{"formula": "delafossite copper aluminum oxide", "sg": "R-3m", "xc": "MS2", "strong-absorption onset (α = 10 μm⁻¹) [eV]": 2.500, "optical reflectance for 589 nm light [%]": 22.62, "RI at 589 nm": 2.814, "optical extinction coefficient at a wavelength of 589 nm": 0.000, "RI at 193 nm": 1.620, "optical extinction coefficient at a wavelength of 193 nm": 0.786}
{"formula": "GaAlS2Te", "sg": "Imm2", "case": "1:1 superlattice", "xc": "TASK", "strong-absorption onset (α = 10 μm⁻¹) [eV]": 3.674, "optical reflectance for 589 nm light [%]": 15.96, "RI at 589 nm": 2.330, "optical extinction coefficient at a wavelength of 589 nm": 0.000, "RI at 193 nm": 2.612, "optical extinction coefficient at a wavelength of 193 nm": 1.297}
{"formula": "Al2SeSCl2", "sg": "Pm", "xc": "GW (G0W0 from HSE06)", "strong-absorption onset (α = 10 μm⁻¹) [eV]": 6.499, "optical reflectance for 589 nm light [%]": 9.824, "RI at 589 nm": 1.913, "optical extinction coefficient at a wavelength of 589 nm": 0.000, "RI at 193 nm": 2.564, "optical extinction coefficient at a wavelength of 193 nm": 0.121}
{"formula": "YSeS", "sg": "Pmmn", "case": "2:2 superlattice", "xc": "HSE06", "strong-absorption onset (α = 10 μm⁻¹) [eV]": 3.683, "optical reflectance for 589 nm light [%]": 21.59, "RI at 589 nm": 2.735, "optical extinction coefficient at a wavelength of 589 nm": 0.028, "RI at 193 nm": 2.324, "optical extinction coefficient at a wavelength of 193 nm": 1.713}
{"formula": "Na2K2PoTe", "sg": "P4/nmm", "case": "2:2 superlattice", "xc": "HSE06", "strong-absorption onset (α = 10 μm⁻¹) [eV]": 3.482, "optical reflectance for 589 nm light [%]": 15.46, "RI at 589 nm": 2.296, "optical extinction coefficient at a wavelength of 589 nm": 0.004, "RI at 193 nm": 1.448, "optical extinction coefficient at a wavelength of 193 nm": 1.732}
{"formula": "molybdenum dioxide (MoO2)", "sg": "R3m", "xc": "rev-vdW-DF2", "strong-absorption onset (α = 10 μm⁻¹) [eV]": 1.859, "optical reflectance for 589 nm light [%]": 35.50, "RI at 589 nm": 3.793, "optical extinction coefficient at a wavelength of 589 nm": 0.742, "RI at 193 nm": 3.072, "optical extinction coefficient at a wavelength of 193 nm": 1.650}
{"formula": "AlInSc2N4", "sg": "Pm", "xc": "PBEsol", "strong-absorption onset (α = 10 μm⁻¹) [eV]": 3.363, "optical reflectance for 589 nm light [%]": 23.44, "RI at 589 nm": 2.877, "optical extinction coefficient at a wavelength of 589 nm": 0.011, "RI at 193 nm": 2.107, "optical extinction coefficient at a wavelength of 193 nm": 2.070}
{"formula": "montroydite (mercuric oxide)", "sg": "Pnma", "experiment": "refractive index = 2.37 (yellow)", "xc": "r²SCAN+D3(BJ)", "strong-absorption onset (α = 10 μm⁻¹) [eV]": 2.829, "optical reflectance for 589 nm light [%]": 21.77, "RI at 589 nm": 2.727, "optical extinction coefficient at a wavelength of 589 nm": 0.229, "RI at 193 nm": 1.805, "optical extinction coefficient at a wavelength of 193 nm": 1.060}
{"formula": "Sr2MgZnP2F2", "sg": "P-4m2", "case": "1 + 1 superlattice", "xc": "mBJ", "strong-absorption onset (α = 10 μm⁻¹) [eV]": 3.713, "optical reflectance for 589 nm light [%]": 18.50, "RI at 589 nm": 2.510, "optical extinction coefficient at a wavelength of 589 nm": 0.000, "RI at 193 nm": 1.265, "optical extinction coefficient at a wavelength of 193 nm": 2.276}
{"formula": "NaLiSc2S4", "sg": "P3m1", "case": "2 + 2 superlattice", "xc": "revM11", "strong-absorption onset (α = 10 μm⁻¹) [eV]": 8.820, "optical reflectance for 589 nm light [%]": 9.994, "RI at 589 nm": 1.925, "optical extinction coefficient at a wavelength of 589 nm": 0.000, "RI at 193 nm": 2.175, "optical extinction coefficient at a wavelength of 193 nm": 0.000}
{"formula": "LaYAl2O6", "sg": "P4/mmm", "case": "1 + 1 superlattice", "xc": "HSE06", "strong-absorption onset (α = 10 μm⁻¹) [eV]": 6.550, "optical reflectance for 589 nm light [%]": 10.87, "RI at 589 nm": 1.984, "optical extinction coefficient at a wavelength of 589 nm": 0.000, "RI at 193 nm": 2.566, "optical extinction coefficient at a wavelength of 193 nm": 0.122}
{"formula": "AlGaTe3", "sg": "Pmm2", "case": "2 + 2 superlattice", "xc": "PBEsol", "strong-absorption onset (α = 10 μm⁻¹) [eV]": 2.337, "optical reflectance for 589 nm light [%]": 31.41, "RI at 589 nm": 3.525, "optical extinction coefficient at a wavelength of 589 nm": 0.286, "RI at 193 nm": 1.236, "optical extinction coefficient at a wavelength of 193 nm": 2.220}
{"formula": "SnSiO4", "sg": "I41/a", "xc": "DD-RSH-CAM", "strong-absorption onset (α = 10 μm⁻¹) [eV]": 6.242, "optical reflectance for 589 nm light [%]": 8.550, "RI at 589 nm": 1.827, "optical extinction coefficient at a wavelength of 589 nm": 0.000, "RI at 193 nm": 2.104, "optical extinction coefficient at a wavelength of 193 nm": 0.174}
{"formula": "B2AsP", "sg": "P-4m2", "case": "2:2 superlattice", "xc": "mBJ", "strong-absorption onset (α = 10 μm⁻¹) [eV]": 4.037, "optical reflectance for 589 nm light [%]": 25.12, "RI at 589 nm": 3.009, "optical extinction coefficient at a wavelength of 589 nm": 0.001, "RI at 193 nm": 3.958, "optical extinction coefficient at a wavelength of 193 nm": 3.860}
{"formula": "CdMgC3", "sg": "P2/m", "case": "1:1 superlattice", "xc": "r2SCAN", "strong-absorption onset (α = 10 μm⁻¹) [eV]": 1.962, "optical reflectance for 589 nm light [%]": 37.72, "RI at 589 nm": 3.908, "optical extinction coefficient at a wavelength of 589 nm": 1.005, "RI at 193 nm": 1.733, "optical extinction coefficient at a wavelength of 193 nm": 1.356}
{"formula": "tetragonal PbTiO3", "sg": "P4mm", "experiment": "refractive index = 2.6977 (at 589 nm)", "xc": "HSE06", "strong-absorption onset (α = 10 μm⁻¹) [eV]": 4.699, "optical reflectance for 589 nm light [%]": 15.48, "RI at 589 nm": 2.297, "optical extinction coefficient at a wavelength of 589 nm": 0.000, "RI at 193 nm": 2.793, "optical extinction coefficient at a wavelength of 193 nm": 1.131}
{"formula": "CuBSeS", "sg": "P-4", "case": "2:2 superlattice", "xc": "GW (G0W0 from r²SCAN)", "strong-absorption onset (α = 10 μm⁻¹) [eV]": 3.318, "optical reflectance for 589 nm light [%]": 25.55, "RI at 589 nm": 3.044, "optical extinction coefficient at a wavelength of 589 nm": 0.000, "RI at 193 nm": 2.469, "optical extinction coefficient at a wavelength of 193 nm": 1.089}
{"formula": "Al2SeSBr2", "sg": "Pm", "xc": "TPSS", "strong-absorption onset (α = 10 μm⁻¹) [eV]": 4.564, "optical reflectance for 589 nm light [%]": 14.03, "RI at 589 nm": 2.198, "optical extinction coefficient at a wavelength of 589 nm": 0.000, "RI at 193 nm": 2.011, "optical extinction coefficient at a wavelength of 193 nm": 1.389}
{"formula": "BiCdBaH", "sg": "P4/nmm", "xc": "M08-SO", "strong-absorption onset (α = 10 μm⁻¹) [eV]": 3.612, "optical reflectance for 589 nm light [%]": 25.77, "RI at 589 nm": 3.062, "optical extinction coefficient at a wavelength of 589 nm": 0.000, "RI at 193 nm": 1.905, "optical extinction coefficient at a wavelength of 193 nm": 2.785}
{"formula": "tin diselenide (SnSe2)", "sg": "I-42d", "experiment": "SnSe2 (P-3m1): refractive index = 2.88 (at 589 nm, least principal value)", "xc": "DD-PBE0", "strong-absorption onset (α = 10 μm⁻¹) [eV]": 2.693, "optical reflectance for 589 nm light [%]": 24.06, "RI at 589 nm": 2.925, "optical extinction coefficient at a wavelength of 589 nm": 0.013, "RI at 193 nm": 1.834, "optical extinction coefficient at a wavelength of 193 nm": 1.648}
{"formula": "aluminum telluride (Al2Te3)", "sg": "I4_1md", "xc": "r2SCAN", "strong-absorption onset (α = 10 μm⁻¹) [eV]": 3.191, "optical reflectance for 589 nm light [%]": 22.36, "RI at 589 nm": 2.794, "optical extinction coefficient at a wavelength of 589 nm": 0.000, "RI at 193 nm": 1.629, "optical extinction coefficient at a wavelength of 193 nm": 2.263}
{"formula": "germanium diselenide (GeSe2)", "sg": "I-42d", "experiment": "GeSe2 (phase not stated): refractive index = 3.32 (at 589 nm, greatest principal value)", "xc": "MVS", "strong-absorption onset (α = 10 μm⁻¹) [eV]": 3.027, "optical reflectance for 589 nm light [%]": 21.20, "RI at 589 nm": 2.707, "optical extinction coefficient at a wavelength of 589 nm": 0.000, "RI at 193 nm": 1.877, "optical extinction coefficient at a wavelength of 193 nm": 1.704}
{"formula": "Ga2Se2Te", "sg": "I4_1md", "xc": "r²SCAN+rVV10", "strong-absorption onset (α = 10 μm⁻¹) [eV]": 2.791, "optical reflectance for 589 nm light [%]": 25.03, "RI at 589 nm": 3.002, "optical extinction coefficient at a wavelength of 589 nm": 0.008, "RI at 193 nm": 1.926, "optical extinction coefficient at a wavelength of 193 nm": 1.945}
{"formula": "chalcopyrite copper gallium sulfide", "experiment": "refractive index = 2.67 (chalcopyrite)", "xc": "r2SCAN", "strong-absorption onset (α = 10 μm⁻¹) [eV]": 2.455, "optical reflectance for 589 nm light [%]": 26.37, "RI at 589 nm": 3.096, "optical extinction coefficient at a wavelength of 589 nm": 0.205, "RI at 193 nm": 2.448, "optical extinction coefficient at a wavelength of 193 nm": 1.781}